{"compound": "Hf4ZnC2S", "space_group": "P-6m2", "method": "MACE-MPA-0 (machine-learned potential)", "lowest zone-centre optic mode frequency (negative when imaginary) [1/cm]": 52.14}
{"compound": "CsZnBiF6", "space_group": "P312", "system": "-0.5% biaxial strain in the (10-10) plane", "method": "DFT-PBEsol", "lowest zone-centre optic mode frequency (negative when imaginary) [1/cm]": -35.21, "average electronic part of the relative permittivity": 2.336, "orientationally averaged refractive index in the long-wavelength limit": 1.528}
{"compound": "MgIn3", "space_group": "I4/mmm", "method": "DFT-r2SCAN", "lowest zone-centre optic mode frequency (negative when imaginary) [1/cm]": 66.88}
{"compound": "B1 indium nitride", "system": "biaxially strained by -0.8% in the (110) plane", "method": "PET-OMAD-S (machine-learned potential)", "lowest zone-centre optic mode frequency (negative when imaginary) [1/cm]": 293.9}
{"compound": "Rb2AuH5", "space_group": "#107", "system": "biaxially strained by +3.6% in the (001) plane", "method": "WC", "lowest zone-centre optic mode frequency (negative when imaginary) [1/cm]": 59.55}
{"compound": "CaAuSb", "space_group": "#186", "system": "under uniaxial strain of +1.2% in the [1-100] direction", "method": "DFT-r2SCAN", "lowest zone-centre optic mode frequency (negative when imaginary) [1/cm]": 45.82}
{"compound": "ZrMo3N2", "space_group": "#38", "method": "DFT-HSE06", "lowest zone-centre optic mode frequency (negative when imaginary) [1/cm]": 46.56}
{"compound": "NbSbP2O10", "space_group": "#99", "system": "biaxially strained by -0.8% in the (001) plane", "method": "DFT-PBEsol", "lowest zone-centre optic mode frequency (negative when imaginary) [1/cm]": -99.65, "average electronic part of the relative permittivity": 4.045, "orientationally averaged refractive index in the long-wavelength limit": 2.011, "refractive index difference ne − no": 0.007}
{"compound": "PbCd3S4", "space_group": "#8", "system": "biaxially strained by +2% in the (100) plane", "method": "DFT-r2SCAN", "lowest zone-centre optic mode frequency (negative when imaginary) [1/cm]": 31.82}
{"compound": "PdNb2Te6", "space_group": "#12", "method": "r²SCAN+rVV10", "lowest zone-centre optic mode frequency (negative when imaginary) [1/cm]": 49.55}
{"compound": "niobium arsenide (NbAs)", "space_group": "#109", "system": "biaxially strained by +1% in the (110) plane", "method": "vdW-DF3-opt2", "lowest zone-centre optic mode frequency (negative when imaginary) [1/cm]": 144.0}
{"compound": "SnSi2Ge3", "space_group": "#8", "system": "biaxially strained by -1% in the (001) plane", "method": "PET-OMAD-S (machine-learned potential)", "lowest zone-centre optic mode frequency (negative when imaginary) [1/cm]": 62.54}
{"compound": "L12 TiPd3", "space_group": "#221", "system": "biaxially strained by -2% in the (001) plane", "method": "DFT-PBEsol", "lowest zone-centre optic mode frequency (negative when imaginary) [1/cm]": 133.9}
{"compound": "Mg2Zn3S3Te2", "space_group": "#160", "method": "DFT-PBEsol", "lowest zone-centre optic mode frequency (negative when imaginary) [1/cm]": 27.33}
{"compound": "strontium bromide (SrBr2)", "space_group": "#225", "system": "with the lattice vectors of BaBr2", "method": "DFT (LDA)", "lowest zone-centre optic mode frequency (negative when imaginary) [1/cm]": 79.85}
{"compound": "InGaTe2", "space_group": "#156", "method": "r²SCAN+rVV10", "lowest zone-centre optic mode frequency (negative when imaginary) [1/cm]": 17.03}